Computed values

When Ba2IrCuAl4 (space group Amm2) is calculated with DFT (LDA), the mean density of states in a window of roughly ±0.2 eV centred on EF is 0.559 states/eV per atom.
When BaPtCdGa2 (space group I-4m2) is calculated with r²SCAN+rVV10, the mean density of states in a window of roughly ±0.2 eV centred on EF is 0.619 states/eV per atom.
We ran DFT (PBEsol) on orthorhombic ZrTiTa2N4 (space group Pmm2) (+2% biaxial strain in (001), no Poisson relaxation) and found that its mean density of states in a window of roughly ±0.2 eV centred on EF is 0.366 states/eV per atom, its E_strained − E_unstrained is 18.85 meV/atom and its mean in-plane stress σ∥ (positive = tensile) is 13.99 GPa.
When orthorhombic Ti3Sn (space group Pmmn) (-1% [001] uniaxial strain) is calculated with DFT (PBEsol), the mean density of states in a window of roughly ±0.2 eV centred on EF is 1.093 states/eV per atom, the E_strained − E_unstrained is 1.092 meV/atom and the longitudinal stress in uniaxial tension (+) or compression (−) is -1.768 GPa.
We ran hybrid DFT (HSE06) on WP2 (space group Cmc21) (+2.4% shear strain between [100] and [001]) and found that its mean density of states in a window of roughly ±0.2 eV centred on EF is 0.120 states/eV per atom.
When cubic Ta6PdPt (space group Pm-3) (-0.8% [111] uniaxial strain) is calculated with DFT (PBEsol), the mean density of states in a window of roughly ±0.2 eV centred on EF is 1.043 states/eV per atom, the E_strained − E_unstrained is 0.714 meV/atom and the longitudinal stress in uniaxial tension (+) or compression (−) is -1.657 GPa.
We ran HSE12s on monoclinic Pd3Se4 (space group C2/m) and found that its mean density of states in a window of roughly ±0.2 eV centred on EF is 0.352 states/eV per atom.
We ran DFT (PBEsol) on tetragonal Zr2CrAg (space group P4/mmm) (under biaxial strain of -1% in the (001) plane) and found that its mean density of states in a window of roughly ±0.2 eV centred on EF is 1.000 states/eV per atom, its mean Fermi velocity ⟨vF⟩ is 3.080 10⁵ m/s, its E_strained − E_unstrained is 1.468 meV/atom and its mean in-plane stress σ∥ (positive = tensile) is -1.271 GPa.
When tetragonal WRu4 (space group I4/m) (cell parameters taken from WAl4) is calculated with hybrid DFT (HSE06), the mean density of states in a window of roughly ±0.2 eV centred on EF is 0.819 states/eV per atom, the C11 is 208.3 GPa, the C12 is -11.78 GPa, the C13 is 217.6 GPa, the C33 is 337.1 GPa and the C44 is 149.0 GPa.
We ran DFT (LDA) on rhombohedral tin ditelluride (space group R-3m) and found that its mean density of states in a window of roughly ±0.2 eV centred on EF is 0.550 states/eV per atom.
When tetragonal TaAg2Al5 (space group I4/mmm) is calculated with TPSS, the mean density of states in a window of roughly ±0.2 eV centred on EF is 0.319 states/eV per atom.
We ran DFT (r2SCAN) on trigonal Au5Ag4Sb (space group P3m1) (at p = 4 GPa) and found that its mean density of states in a window of roughly ±0.2 eV centred on EF is 0.247 states/eV per atom.
We ran DFT (r2SCAN) on monoclinic Sn2Si4GeC (space group Pm) (at p = 1.5 GPa) and found that its mean density of states in a window of roughly ±0.2 eV centred on EF is 0.082 states/eV per atom.
We ran DFT (PBEsol) on trigonal IrAgCoCu (space group P3m1) (cell parameters taken from IrRhCoCu) and found that its mean density of states in a window of roughly ±0.2 eV centred on EF is 0.966 states/eV per atom, its mean Fermi velocity ⟨vF⟩ is 3.092 10⁵ m/s, its spin polarization P close to the Fermi level is -18.79 % and its largest single-site spin moment (m_max) is 1.681 Bohr magnetons.
We ran BEEF-vdW on Ta5Ru (space group C2/m) and found that its mean density of states in a window of roughly ±0.2 eV centred on EF is 0.710 states/eV per atom.
We ran DFT (r2SCAN) on tetragonal Ni6AlTe2 (space group I4mm) (+1.5% [001] uniaxial strain) and found that its mean density of states in a window of roughly ±0.2 eV centred on EF is 0.578 states/eV per atom, its E_strained − E_unstrained is 0.628 meV/atom and its longitudinal stress in uniaxial tension (+) or compression (−) is 1.016 GPa.
We ran DFT (r2SCAN) on EuPtAl2 (space group R-3m) and found that its mean density of states in a window of roughly ±0.2 eV centred on EF is 0.731 states/eV per atom, its mean Fermi velocity ⟨vF⟩ is 3.206 10⁵ m/s, its spin polarization P close to the Fermi level is 69.94 %, its VRH shear modulus G is 43.92 GPa, its Hill-averaged Young's modulus is 109.4 GPa and its largest single-site spin moment (m_max) is 7.003 Bohr magnetons.
We ran SOGGA on Fe8Pt (space group I4/mmm) (no spin) and found that its mean density of states in a window of roughly ±0.2 eV centred on EF is 1.628 states/eV per atom.
When orthorhombic Ta3NiGe2Si2 (space group Pmm2) is calculated with rev-vdW-DF2, the mean density of states in a window of roughly ±0.2 eV centred on EF is 0.384 states/eV per atom.
When trigonal ZrWSnS6 (space group P3m1) is calculated with optPBE-vdW, the mean density of states in a window of roughly ±0.2 eV centred on EF is 0.227 states/eV per atom.
When TiAl3-type TaPd3 (under biaxial strain of -0.5% in the (110) plane) is calculated with MS-PBEl, the mean density of states in a window of roughly ±0.2 eV centred on EF is 0.340 states/eV per atom and the mean Fermi velocity ⟨vF⟩ is 5.462 10⁵ m/s.
When Sc2Rh4ZnAl (space group P4/mmm) is calculated with vdW-DF3-opt1, the mean density of states in a window of roughly ±0.2 eV centred on EF is 0.321 states/eV per atom.
When Sc2Rh4Zn2B (space group I4/mmm) is calculated with r²SCAN+SOC, the mean density of states in a window of roughly ±0.2 eV centred on EF is 0.403 states/eV per atom.
We ran SOGGA11 on CeRhIn (space group P-62m) (+1.5% biaxial strain in the (0001) plane) and found that its mean density of states in a window of roughly ±0.2 eV centred on EF is 1.458 states/eV per atom, its E_strained − E_unstrained is 2.293 meV/atom and its mean in-plane stress σ∥ (positive = tensile) is 1.503 GPa.
When NiPd2 (space group C2/m) (at 16 GPa) is calculated with hybrid DFT (HSE06), the mean density of states in a window of roughly ±0.2 eV centred on EF is 0.282 states/eV per atom, the spin polarization P close to the Fermi level is -31.22 % and the largest single-site spin moment (m_max) is 1.372 Bohr magnetons.
When Pd3Ni2 (space group C2/c) (no spin) is calculated with hybrid DFT (HSE06), the mean density of states in a window of roughly ±0.2 eV centred on EF is 0.937 states/eV per atom.
When rhombohedral Ta2NbB6 (space group R-3m) is calculated with WC, the mean density of states in a window of roughly ±0.2 eV centred on EF is 0.332 states/eV per atom.
When cubic UPt2In (space group Fm-3m) is calculated with DFT (PBEsol) (remark: not the ground state), the mean density of states in a window of roughly ±0.2 eV centred on EF is 1.450 states/eV per atom, the mean Fermi velocity ⟨vF⟩ is 2.640 10⁵ m/s, the spin polarization P close to the Fermi level is 50.17 %, the VRH shear modulus G is 24.34 GPa, the Hill-averaged Young's modulus is 69.55 GPa and the C11 is 215.9 GPa.
When monoclinic PtPdGeSi (space group Pm) (under uniaxial strain of +2% in the [001] direction, other dimensions fixed) is calculated with DFT (r2SCAN), the mean density of states in a window of roughly ±0.2 eV centred on EF is 0.262 states/eV per atom, the E_strained − E_unstrained is 4.382 meV/atom and the longitudinal stress in uniaxial tension (+) or compression (−) is 4.401 GPa.
When tetragonal Zr2Rh (space group I4/mmm) is calculated with DFT (PBEsol), the mean density of states in a window of roughly ±0.2 eV centred on EF is 0.788 states/eV per atom and the mean Fermi velocity ⟨vF⟩ is 3.509 10⁵ m/s.
When WCo7 (space group Fm-3m) (+2% biaxial strain in the (001) plane, other dimensions held) is calculated with DFT (PBEsol), the mean density of states in a window of roughly ±0.2 eV centred on EF is 1.015 states/eV per atom, the spin polarization P close to the Fermi level is -60.16 %, the largest single-site spin moment (m_max) is 1.924 Bohr magnetons, the MCA energy (positive for easy-axis anisotropy) is -0.023 meV/atom, the magneto-crystalline anisotropy energy (MAE) per volume (positive values favour an easy axis) is -0.330 MJ/m³ and the element-resolved orbital moment for the most magnetic element is 0.056 Bohr magnetons.
We ran DFT (PBEsol) on trigonal SnNi3Au3In3 (space group P3m1) and found that its mean density of states in a window of roughly ±0.2 eV centred on EF is 0.477 states/eV per atom.